Calculated properties

Calculations on P_C substitutional defect at a 90° Shockley partial with Si core in cubic SiC [No. 216] (Burgers vector 1/6⟨112⟩, line along ⟨110⟩, glide plane (111), core structure: glide set, with the double-period reconstruction, one defect per 12.3 Å of line) with r²SCAN (remark: this method missed its lab check in Si) yield a binding energy to the dislocation (positive if they attract, Fermi level 0.52 eV above the valence band) of 1.60 eV and a binding energy to the dislocation (positive if they attract, Fermi level 1.72 eV above the valence band) of 1.60 eV.